DFT results

crystal	method	remark	thermochemical threshold at 0 K [eV]
gas-phase dissociative ionization e⁻ + SbH(NEtMe)2 → SbH(NEtMe)⁺ + NEtMe + 2 e⁻	ωB97M-V//ωB97X-D3(BJ)	not checked against measurements	8.80
gas-phase dissociative ionization e⁻ + Ti(OtBu)4 → Ti(OtBu)3⁺ + OtBu + 2 e⁻	B2GP-PLYP-D3(BJ)//ωB97X-D3(BJ)	not checked against measurements	10.42